Simulation summary

Fe₅Ir (Amm2), shear strain of +0.75% between the [100] and [001] directions / SOGGA11 (remark: doubtful: the cell isn't fully relaxed) / density of states within about 0.2 eV of the Fermi level: 1.349 states/eV per atom / largest spin moment on one atom: 0.814 μB / energy relative to the unstrained cell: -2.374 meV/atom / shear stress: 0.960 GPa
Ni₂Al₃ (I4/mmm) / LDA / density of states within about 0.2 eV of the Fermi level: 0.266 states/eV per atom
Ti₃VCrN₅ (R3m), +2% biaxial strain in (0001), no Poisson relaxation / MGGAC / density of states within about 0.2 eV of the Fermi level: 0.453 states/eV per atom / spin polarisation near the Fermi level: 8.23 % / largest spin moment on one atom: 2.528 μB
orthorhombic TaNi₃ / MS1 / density of states within about 0.2 eV of the Fermi level: 0.600 states/eV per atom
NbMo₂Se₂Te₄ (P3m1) / PBEsol+SOC / density of states within about 0.2 eV of the Fermi level: 0.522 states/eV per atom
Ta₃MoN₂ (P3m1), biaxially strained by +1.5% in the (0001) plane / optB88-vdW / density of states within about 0.2 eV of the Fermi level: 0.531 states/eV per atom
VPb (P213) / GGA-PBEsol / density of states within about 0.2 eV of the Fermi level: 0.814 states/eV per atom
Au4Li4Ge (I4/mmm) / LDA / density of states within about 0.2 eV of the Fermi level: 0.301 states/eV per atom
LuCuSb₂ (P4/nmm) / r²SCAN+SOC / density of states within about 0.2 eV of the Fermi level: 0.291 states/eV per atom
MnCo₂Pb (Fm3̄m), uniaxial strain ε = -0.75% along [001] / LDA / density of states within about 0.2 eV of the Fermi level: 0.373 states/eV per atom / mean Fermi velocity: 5.101 10⁵ m/s / spin polarisation near the Fermi level: 64.79 % / largest spin moment on one atom: 3.061 μB
LuPd2Sb (Fm-3m) / HSE06 / density of states within about 0.2 eV of the Fermi level: 0.165 states/eV per atom / mean Fermi velocity: 6.520 10⁵ m/s
CoNi₃Pd₂ (P3m1) / r²SCAN / density of states within about 0.2 eV of the Fermi level: 1.006 states/eV per atom / spin polarisation near the Fermi level: -65.73 % / largest spin moment on one atom: 1.969 μB
PbZnTe₂ (P4/mmm) / GGA-PBEsol / density of states within about 0.2 eV of the Fermi level: 0.417 states/eV per atom
Pd₄In₃Sn₂ (C2/m) / LDA / density of states within about 0.2 eV of the Fermi level: 0.376 states/eV per atom
ScHf₄Fe₅ (P4/mmm), constrained to the ScTa₄Fe₅ lattice / GGA-PBEsol / density of states within about 0.2 eV of the Fermi level: 0.318 states/eV per atom
MgRu2CoC (P4/mmm) / rev-vdW-DF2 / density of states within about 0.2 eV of the Fermi level: 0.974 states/eV per atom
NbRu4Al3 (Cmmm), -1.6% biaxial strain in the (100) plane / rMS-RPBEl / density of states within about 0.2 eV of the Fermi level: 0.425 states/eV per atom
Co₃Ni₂Cu (P4mm) / BEEF-vdW / density of states within about 0.2 eV of the Fermi level: 1.072 states/eV per atom / spin polarisation near the Fermi level: -72.43 % / largest spin moment on one atom: 1.714 μB
SnBiS (C2/m) / MS0 / density of states within about 0.2 eV of the Fermi level: 0.229 states/eV per atom
YFeC2 (P4/nmm) / rVV10 / density of states within about 0.2 eV of the Fermi level: 0.525 states/eV per atom / spin polarisation near the Fermi level: -49.67 % / shear modulus (Hill average): 84.18 GPa / Young's modulus (Hill average): 216.5 GPa / elastic constant C11: 270.6 GPa / elastic constant C12: 147.0 GPa
Hf4AuGeC2 (P-6m2), -3% biaxial strain in the (0001) plane / r²SCAN+SOC / density of states within about 0.2 eV of the Fermi level: 0.449 states/eV per atom / energy relative to the unstrained cell: 30.12 meV/atom / mean in-plane stress, positive in tension: -10.24 GPa
V₂CrSi₆ (C222), biaxially strained by +1% in the (100) plane / GGA-PBEsol / density of states within about 0.2 eV of the Fermi level: 0.604 states/eV per atom / energy relative to the unstrained cell: 3.542 meV/atom / mean in-plane stress, positive in tension: 4.645 GPa
ZrRhAl (P-62m) / HSE06 / density of states within about 0.2 eV of the Fermi level: 0.454 states/eV per atom
ZrIr₆Al (P4/mmm) / GGA-PBEsol / density of states within about 0.2 eV of the Fermi level: 0.854 states/eV per atom